[r²SCAN] Eu2Ge in Pnma: formation energy from the elements = -0.69 eV per atom
[r²SCAN] Zr6PdTe2 in P-62m: formation energy from the elements = -0.68 eV per atom
[r²SCAN] Ta5Ru6Pd in Immm: formation energy from the elements = -0.39 eV per atom
[r²SCAN] Na4CuTeO6 in C2/c: formation energy from the elements = -1.56 eV per atom